HSE06 predicts that the orthorhombic CuTa2O6 (100) surface (space group No. 44) (t_film = 8.5 Å) has a largest spin moment on one atom of 0.732 μB.